Pb₄SnS₂Se₃ [R3m] was studied in HLE16, where its calculated smallest direct gap equals 1.249 eV.
C4H5N3O5 [P-1] was studied in HSE06+D3(BJ), where its calculated smallest direct gap equals 3.707 eV.
Zn₄SSe₂Te [Pmm2] was studied in PBEsol, where its calculated smallest direct gap equals 0.932 eV.
Within PBEsol, RbKCdO₂ [I4mm] (-1.5% equibiaxial strain in (001)) is found to have a calculated smallest direct gap of 1.640 eV.